With DFT (r2SCAN), we obtain for a Zn atom (bonded to 4 O; 3.67 Å from the defect) at an O vacancy holding one H (charge -1; as H on metal; the missing O was bonded to 1 In, 1 Ga and 2 Zn; nearest metals Zn at 1.9 Å, Ga at 1.9 Å, In at 2.3 Å, Zn at 2.4 Å and Ga at 3.5 Å) in low-density amorphous structure of InGaZnO4 at 5.53 grams per cubic centimetre (remark: not checked against measurements; a learned potential made the glass; it may ionize in a larger cell; metals trap two of the electrons, and in HSE06 such forms are almost never as stable as charge +1; without the cell's charged background, about 0.2 eV higher per unit of positive charge; with the core hole its sign may differ) a Zn 1s XPS binding energy shift (initial-state approximation) referenced to the mean of all Zn sites in the defect-free film of 0.17 eV and an initial-state ΔBE(Zn 1s) vs. the same atom without the defect of 0.29 eV.